Calculated properties

We ran r2SCAN+rVV10//rev-vdW-DF2 on the elementary step CH₃NC(CH₃)(O)O* + * → CH₃C(O)O* + CH₃N* on Cu(111) (remark: the same calculation in rev-vdW-DF2 missed its lab check) and found that its activation barrier relative to the adsorbed reactant is 0.47 eV.

We ran r2SCAN+rVV10 on HfO₂:Ca (Pca2₁, 9.38% cation-site substitution, 4.69% of O sites vacant for charge balance) (fully relaxed, one Hf₂₉Ca₃O₆₁ SQS, uniform switching through the tetragonal P4_2/nmc structure) (remark: not checked against measurements; the polar phase is strongly distorted; a more distorted form of the stress-free polar phase is lower; the tetragonal structure is distorted; the reversed state isn't stable) and found that its barrier to reach the tetragonal phase is 9.1 meV per formula unit.

When O substituting for Si in an off-center position in titanium monosilicide in Pnma, No. 62 is calculated with r2SCAN + defect scattering theory (remark: not checked against measurements; only the initial slope, as a whole at.% may add far less), the orientationally averaged specific residual resistivity (dilute limit) is 34.3 μΩ cm per at.%, the specific residual resistivity along the a axis (dilute limit) is 36.5 μΩ cm per at.%, the specific residual resistivity along the b axis (dilute limit) is 32.9 μΩ cm per at.% and the dilute-limit defect resistivity per at.% for current along c is 33.4 μΩ cm per at.%.

When dissociative electron attachment to gas-phase TeOBr yielding TeO⁻ + Br is calculated with ωB97M-V//ωB97X-D3(BJ) (remark: not checked against measurements), the Eth (thermochemical, 0 K) is 0.22 eV.

When the gas-phase abstraction MoO2F2 + H → MoO2F + HF is calculated with ωB97M-V//ωB97X-D3(BJ) (remark: this method missed its lab check on transition metals' reaction enthalpies), the enthalpy of reaction at 298 K is -22.5 kJ/mol, the Gibbs free energy of reaction at 100 °C and 1 bar is -42.3 kJ/mol, the Gibbs free energy of reaction at 200 °C and 1 bar is -47.2 kJ/mol, the Gibbs free energy of reaction at 300 °C and 1 bar is -51.9 kJ/mol and the Gibbs free energy of reaction at 400 °C and 1 bar is -56.3 kJ/mol.

When a Zn atom (bonded to 4 O; 3.70 Å from the defect) at an O vacancy holding one H (charge -1; as H on metal; the missing O was bonded to 1 Ga and 2 Zn; nearest metals Zn at 1.6 Å, Ga at 1.7 Å, Zn at 2.1 Å, Zn at 2.8 Å and Zn at 3.7 Å) in a-InGaZnO₄ at a low density of 5.24 g/cm³ is calculated with LAK on r2SCAN geometries (remark: such values missed their lab check; a learned potential made the glass; it may ionize in a larger cell; metals trap two of the electrons, and in HSE06 such forms are almost never as stable as charge +1), the ⁶⁷Zn quadrupolar coupling constant C_Q is 24.6 MHz.

We ran PBE0-D3(BJ) on gaseous Pt(vtms)(CO)3 (vtms: vinyltrimethylsilane) and found that its minimum Pt-C distance from the central atom to a ligand is 1.921 Å, its longest platinum-carbon distance from centre to ligand is 2.342 Å, its intrinsic atomic orbital charge on the central Pt is 0.82 e and its Bader charge of the central Pt atom is 0.30 e.

We ran rev-vdW-DF2 on atomic P on the Al-terminated γ-TiAl(110) surface (indices of the four-atom cell, 1.5 P atoms/nm², most stable site) and found that its smallest of the three phosphorus vibration frequencies in the rigid-lattice approximation is 72 cm^-1, its ν_mid(P) (middle of 3 modes, fixed host) is 241 cm^-1 and its highest of the three vibrational frequencies of P (host atoms fixed) is 319 cm^-1.

We ran rev-vdW-DF2 on HCOO on Mo(110) with 10.7 preadsorbed F atoms per nm² (periodic surface cell of 1.12 square nanometres) (remark: the layer rearranges into a higher form than its reference, and a lower one may exist; the layer has a lower arrangement that the search missed) and found that its smallest bond length between O of the adsorbate and Mo of the surface is 2.11 Å, its smallest bond length between C of the adsorbate and Mo of the surface is 2.35 Å, its intramolecular O–C bond length of the adsorbed species is 1.36 Å and its intramolecular C–H bond length of the adsorbed species is 1.10 Å.

We ran transition-state theory with Eckart tunneling on PW6B95-D3(BJ)//ωB97X-D3(BJ) on the gas-phase reaction Al(CH3CH(CH3)O)(CH3)2 + Si(NH2)(OSiH3)3 → Al(NHSi(OSiH3)3)(CH3CH(CH3)O)(CH3) + CH4 (second reactant: a molecular model of an amino group on oxide; surface modeled: silicon oxynitride) (remark: not checked against measurements; overstated, as the saddle lies below the reactants) and found that its decadic logarithm of the reaction rate constant in cm³ per molecule per second at 100 °C in the high-pressure limit is -18.0, its decadic logarithm of the reaction rate constant in cm³ per molecule per second at 200 °C in the high-pressure limit is -18.1, its decadic logarithm of the reaction rate constant in cm³ per molecule per second at 300 °C in the high-pressure limit is -18.2 and its decadic logarithm of the reaction rate constant in cm³ per molecule per second at 400 °C in the high-pressure limit is -18.2.

When Si on Ga's site with added H near the interface of amorphous SiO2 on amorphous InGaZnO4 (model 2) (4.2 Å into the amorphous InGaZnO4 from interface 1) is calculated with HISS (remark: one site in one model; shallow levels aren't counted), the lowest-formation-energy charge state across the whole amorphous InGaZnO₄ band gap is 2 e.

We ran ωB97M-V//PBE0-D3(BJ) on the gas-phase reaction Ir(triaz)3 → Ir(triaz)2 + triaz (triaz: 1,3-diisopropyltriazenido) (remark: not checked against measurements) and found that its enthalpy of bond dissociation at 298 K is 304.7 kJ/mol, its Gibbs free energy of reaction at 298 K and 1 bar is 232 kJ/mol, its Gibbs free energy of reaction at 500 K and 1 bar is 181 kJ/mol and its Gibbs free energy of reaction at 700 K and 1 bar is 130 kJ/mol.

When the gas-phase dissociative ionization e⁻ + Mo(NH3) → Mo⁺ + NH3 + 2 e⁻ is calculated with B2GP-PLYP-D3(BJ)//ωB97X-D3(BJ) (remark: not checked against measurements; a ground state's spin is unsure), the Eth (thermochemical, 0 K) is 7.23 eV.

When gaseous PMe2(NCO) (name: (isocyanato)dimethylphosphine) is calculated with B2GP-PLYP-D3(BJ)//ωB97X-D3(BJ) (remark: not checked against measurements; the ion is at best metastable; a dipole-bound anion wouldn't show in this basis), the adiabatic electron affinity (anion is a weakly bound complex of fragments) is 0.04 eV.

When the mean line of the regular O atoms inside the amorphous Al2O3 in a stack of Al₂O₃ on (0001) 4H-SiC is calculated with PBEsol ΔSCF on HSE06 geometries (remark: one small model of the interface), the BE(O 1s) from the valence-band edge EV of 4H-SiC after calibration against a single measured line is 531.19 eV.

We ran DFT-HSE06 on interstitial N in a stack of monoclinic HfO2(010) between W(110) electrodes with 5.6 more O per nm² (1.7 Å from the terminating plane of the electrode at interface 1, density per area 9.4×10¹³ cm⁻²) (remark: one site in one model; the defect moves or rebonds away from this site) and found that its defect-to-electrode electron transfer (Bader charge analysis) is -1.32 and its charge state of the N atom by Bader charge partitioning is -1.58 e.